r²SCAN gives Y6IrGe2 [P-62m, #189] a ρλ product along the least favorable axis of 45.4 ×10⁻¹⁶ Ω m² and a transport spin polarization of 37 %. r²SCAN predicts that BaRh2Ga2 [I4/mmm, #139] has a ρλ product along the least favorable axis of 35.2 ×10⁻¹⁶ Ω m². r²SCAN predicts that CuAg2Au [P4/nmm, #129] has a ρλ product along the least favorable axis of 11.7 ×10⁻¹⁶ Ω m². r²SCAN predicts that Zr3AgN [Cmcm, #63] has a ρλ product along the least favorable axis of 21.5 ×10⁻¹⁶ Ω m². r²SCAN predicts that Y3Mg3AgZn2 [P-62m, #189] has a ρλ product along the least favorable axis of 25.6 ×10⁻¹⁶ Ω m². r²SCAN gives CaCo2Ga [R-3m] a ρλ product along the least favorable axis of 225 ×10⁻¹⁶ Ω m². r²SCAN gives Sc2HfB6 [P6/mmm, #191] a ρλ product along the least favorable axis of 18.1 ×10⁻¹⁶ Ω m². r²SCAN predicts that LaRh4B [P6/mmm, #191] has a ρλ product along the least favorable axis of 14.5 ×10⁻¹⁶ Ω m². r²SCAN predicts that V5Pd [Cmmm] has a ρλ product along the least favorable axis of 20.5 ×10⁻¹⁶ Ω m². r²SCAN gives Sr2Pt4Ga3Bi [P-4m2] a ρλ product along the least favorable axis of 59.9 ×10⁻¹⁶ Ω m². r²SCAN gives CaPd5 [P6/mmm, #191] a ρλ product along the least favorable axis of 12.3 ×10⁻¹⁶ Ω m². r²SCAN predicts that HfNb2Fe9 [R-3m, #166] has a ρλ product along the least favorable axis of 27.2 ×10⁻¹⁶ Ω m² and a transport spin polarization of -1 %. r²SCAN predicts that Hf4FeCo2 [R-3m, #166] has a ρλ product along the least favorable axis of 21.0 ×10⁻¹⁶ Ω m². r²SCAN gives CdMnCrS4 [Imma] a ρλ product along the least favorable axis of 82.0 ×10⁻¹⁶ Ω m² and a transport spin polarization of 100 %. r²SCAN predicts that Y2RhIr4B4 [Fmmm, #69] has a ρλ product along the least favorable axis of 35.4 ×10⁻¹⁶ Ω m². r²SCAN predicts that Cu2IrGa [P4/mmm, #123] has a ρλ product along the least favorable axis of 30.0 ×10⁻¹⁶ Ω m².